An In atom (bonded to 5 O at 2.04 to 2.22 Å) in indium zinc oxide (amorphous, 5 In per 1 Zn) (quenched sample no. 3, free of defects) was studied in r2SCAN with semicore states (remark: such values missed their lab check, which had only other elements; a learned potential made the glass), where its C_Q(¹¹⁵In) equals 273 MHz.
An In atom (bonded to 6 O at 2.05 to 2.34 Å) in indium gallium oxide (amorphous, 3 In per 1 Ga) (quenched sample no. 5, free of defects) was studied in LAK on r2SCAN geometries (remark: such values missed their lab check, which had only other elements; a learned potential made the glass), where its C_Q(¹¹⁵In) equals -139 MHz.
Within r2SCAN with semicore states, an In atom (bonded to 6 O at 2.05 to 2.25 Å) in glassy In2O3 (quenched sample no. 7, free of defects) (remark: such values missed their lab check, which had only other elements; a learned potential made the glass) is found to have a C_Q(¹¹⁵In) of 150 MHz.
Within HSE06 on r2SCAN geometries, an In atom (bonded to 4 O; 3.35 Å from the defect) at interstitial H (charge -1; as a hydroxyl; nearest metals Zn at 2.5 Å, In at 2.7 Å, In at 2.8 Å, In at 3.0 Å and Zn at 3.1 Å) in amorphous In-Ga-Zn-O (In:Ga:Zn = 2:1:2) (remark: such values missed their lab check, which had only other elements; a learned potential made the glass; metals trap two of the electrons, and in HSE06 such forms are almost never as stable as charge +1; includes a lasting rearrangement of the glass) is found to have a C_Q(¹¹⁵In) of 211 MHz.